## Hg₆Dy (101) (space group P4/mmm, #123)
r²SCAN results
surface formation energy: 0.54 J/m²

## ZrHf₃N₂ (011) (space group Pm, #6)
r²SCAN results
surface formation energy: 2.37 J/m²

## AuSb (110) (space group Fm-3m, #225)
r²SCAN results
surface formation energy: 0.60 J/m²

## face-centered cubic Co (110)
r²SCAN results
surface formation energy: 2.75 J/m²
expt.: Co (Fm-3m): mean surface energy = 1.95 J/m² (solid at melting point)

## Al₂SrAs₂O₇ (0001) (space group R32, #155)
r²SCAN results
surface formation energy: 0.80 J/m²

## V₃Ti₂C₅ (101) (space group C2/m, #12)
r²SCAN results
surface formation energy: 1.49 J/m²

## TiW2 (space group Fmmm), (010) surface
r²SCAN results
surface formation energy: 2.97 J/m²

## RhLa₂ (011) (space group Pnma, #62)
r²SCAN results
surface formation energy: 0.82 J/m²

## NiAs-type ScTe (10-11)
r²SCAN results
surface formation energy: 0.79 J/m²

## IrSi (space group P213), (401) surface
r²SCAN results
surface formation energy: 1.63 J/m²

## Ba₂GeTe₄ (011) (space group P2₁/m, #11)
r²SCAN results
surface formation energy: 0.22 J/m²

## RuMoNb₆ (102) (space group I4/mmm, #139)
r2SCAN+rVV10 results
surface formation energy: 3.15 J/m²